DFT results

[r2SCAN+rVV10] Ti2TaMo2 (R-3m, no. 166): crystallographic density D_x = 9.56 g/cm3, energy above the convex hull of competing phases = -4 meV atom⁻¹, cohesive energy E_c = 6.17 eV atom⁻¹, D(E_F) = 1.11 per eV per atom
[r2SCAN+rVV10] Pr5Ru2O12 (C2/m): crystallographic density D_x = 6.51 g/cm3, energy above the convex hull of competing phases = -25 meV atom⁻¹
[r2SCAN] ZrGe (Pnma): crystallographic density D_x = 7.23 g/cm3, energy above the convex hull of competing phases = -27 meV atom⁻¹, cohesive energy E_c = 5.66 eV atom⁻¹, D(E_F) = 0.17 per eV per atom
[vdW-DF-cx] GeSb4Se7 (P-3m1, no. 164): crystallographic density D_x = 5.99 g/cm3, energy above the convex hull of competing phases = -3 meV atom⁻¹, D(E_F) = 0.00 per eV per atom
[r2SCAN+U] wadsleyite-type cobalt(II) orthosilicate: crystallographic density D_x = 5.03 g/cm3, energy above the convex hull of competing phases = 23 meV atom⁻¹; vs lab value: density 5.044 g/cm³ (β, wadsleyite type, X-ray density)
[r2SCAN+rVV10] Rb2LiNbS4 (Fddd, no. 70): crystallographic density D_x = 2.88 g/cm3, energy above the convex hull of competing phases = 9 meV atom⁻¹, cohesive energy E_c = 4.23 eV atom⁻¹
[r2SCAN+rVV10] Zn3(AsO4)2·4H2O (P-1): crystallographic density D_x = 3.82 g/cm3, energy above the convex hull of competing phases = 1 meV atom⁻¹, cohesive energy E_c = 3.90 eV atom⁻¹
[r2SCAN] HfTaP (Pnma, no. 62): crystallographic density D_x = 13.03 g/cm3, energy above the convex hull of competing phases = -53 meV atom⁻¹, cohesive energy E_c = 6.97 eV atom⁻¹, D(E_F) = 0.45 per eV per atom
[r2SCAN] defect chalcopyrite HgGa2Se4 (I-4): crystallographic density D_x = 5.95 g/cm3, energy above the convex hull of competing phases = -31 meV atom⁻¹, cohesive energy E_c = 2.93 eV atom⁻¹; vs lab value: density 6.18 g/cm³ (defect chalcopyrite)
[r2SCAN+rVV10] Cu2GaBS4 (I-4, no. 82): crystallographic density D_x = 4.34 g/cm3, energy above the convex hull of competing phases = 9 meV atom⁻¹, cohesive energy E_c = 4.30 eV atom⁻¹
[r2SCAN] FeCo4Ga (C2/m, no. 12): crystallographic density D_x = 8.71 g/cm3, energy above the convex hull of competing phases = 55 meV atom⁻¹, cohesive energy E_c = 4.52 eV atom⁻¹, D(E_F) = 0.68 per eV per atom
[r2SCAN] Er2Tc3Os (P6_3/mmc, no. 194): crystallographic density D_x = 12.75 g/cm3, energy above the convex hull of competing phases = -27 meV atom⁻¹, D(E_F) = 1.02 per eV per atom
[r2SCAN] Er2Os3Ir (P6_3/mmc, no. 194): crystallographic density D_x = 17.31 g/cm3, energy above the convex hull of competing phases = -14 meV atom⁻¹, D(E_F) = 0.80 per eV per atom
[r2SCAN+U] MgMnTi2O6 (R3): crystallographic density D_x = 4.26 g/cm3, energy above the convex hull of competing phases = 3 meV atom⁻¹
[r2SCAN] NiTi4S8 (C2/m, no. 12): crystallographic density D_x = 3.67 g/cm3, energy above the convex hull of competing phases = -2 meV atom⁻¹, cohesive energy E_c = 5.04 eV atom⁻¹, D(E_F) = 0.33 per eV per atom
[r2SCAN+U] pyrochlore Lu2V2O7 (Fd-3m, no. 227): crystallographic density D_x = 7.71 g/cm3, energy above the convex hull of competing phases = 35 meV atom⁻¹